Simulation summary

MgPtSbO6 (space group P-31c) by r²SCAN => elastic constant C11 297 GPa, elastic constant C12 134 GPa, elastic constant C13 81.3 GPa, elastic constant C33 146 GPa, elastic constant C44 61.8 GPa, elastic constant C15 -14.3 GPa
rhombohedral Ta5Nb2Co6 (space group R-3m) by r²SCAN => EFG tensor eigenvalue Vzz for Nb 13.4 ×10²¹ V/m², electric field gradient asymmetry η at the niobium nucleus 0.01, abs(CQ) for Nb 104 MHz, highest pure quadrupole resonance frequency of niobium 17.3 MHz, EFG tensor eigenvalue Vzz for Co 1.39 ×10²¹ V/m², electric field gradient asymmetry η at the cobalt nucleus 0.90
orthorhombic Y6Pd5Pt (space group Cmmm) by r²SCAN => CIELAB lightness L* 75, redness (a*) 5, CIE b* 16, C*ab 17
tetragonal AuAlSe2 (space group P4_2/m) by r2SCAN+rVV10 => average QTAIM charge of Au -0.04 e, average QTAIM charge of Al 2.22 e, average QTAIM charge of Se -1.09 e
BaCm2Si3O10 (space group P21/m) by r²SCAN => cell volume per atom 14 Å3/atom
CsUZrTe5 (space group Pmma) by r2SCAN+rVV10 => average atomic basin volume of cesium from Bader analysis 37.9 Å3, average atomic basin volume of uranium from Bader analysis 22.3 Å3, average atomic basin volume of zirconium from Bader analysis 14.8 Å3, average atomic basin volume of tellurium from Bader analysis 40.9 Å3
monoclinic Ti5NbC6 (space group C2/m) by r²SCAN => occupation n_3d per Ti atom 2.7, occupation n_4d per Nb atom 3.8, occupation n_2p per C atom 3.3, occupied C 2p band center relative to the Fermi level -3.50 eV
LiRh(SO4)2 (space group C2/m) by r2SCAN shifted to the HSE06 gap => lowest photon energy with direct absorption coefficient α_dir ≥ 1 μm⁻¹ 3.78 eV, calculated offset of the absorption onset above the band gap 0.41 eV, lowest photon energy with direct absorption coefficient α_dir ≥ 10 μm⁻¹ 4.96 eV, direct contribution to the absorption coefficient at 589 nm 0.00 per μm, theoretical maximum power conversion efficiency of a 0.5 μm thick solar cell from direct absorption 0.5 %
tetragonal Pd2NbGa (space group P4/mmm) by r²SCAN => occupation n_4p per Ga atom 2.2, occupied Ga 4p band center relative to the Fermi level -4.57 eV
tetragonal NaCaOF (space group P4/mmm) by r2SCAN shifted to the HSE06 gap => lowest photon energy with direct absorption coefficient α_dir ≥ 1 μm⁻¹ 5.24 eV, calculated offset of the absorption onset above the band gap 0.08 eV, lowest photon energy with direct absorption coefficient α_dir ≥ 10 μm⁻¹ 6.11 eV, direct contribution to the absorption coefficient at 589 nm 0.00 per μm, theoretical maximum power conversion efficiency of a 0.5 μm thick solar cell from direct absorption 0.0 %
tetragonal La5Au2Sn (space group I4/mcm) by r²SCAN => average QTAIM charge of La 1.15 e, average QTAIM charge of Au -1.87 e, average QTAIM charge of Sn -2.02 e
ZrFe4Ge6 (space group I-42m) by r²SCAN => elastic constant C11 265 GPa, elastic constant C12 31.5 GPa, elastic constant C13 66.6 GPa, elastic constant C33 232 GPa, elastic constant C44 90.7 GPa, elastic constant C66 70.0 GPa